Simulation summary

With ωB97M-V//ωB97X-D3(BJ), we obtain for the gas-phase dissociation BMe(OEt)⁺ → BMe⁺ + OEt (remark: not checked against measurements; a structure keeps a stray imaginary mode) a fragmentation energy at 0 K of 7.88 eV.

Calculations on the gas-phase dissociation Ru(Me-amd)2(CO)2⁺ → Ru(Me-amd)(CO)2 + Me-amd⁺ (rearranged) (Me-amd: N,N'-dimethylacetamidinato) with ωB97M-V//ωB97X-D3(BJ) (remark: not checked against measurements) yield a fragmentation energy at 0 K of 4.51 eV.